* Ba5Bi2P (C2/c): r2SCAN+rVV10 magnetic moment per atom 0.12 μB per atom
* KUH2Cl8 (P-1, no. 2): r2SCAN+rVV10 magnetic moment per atom 0.08 μB per atom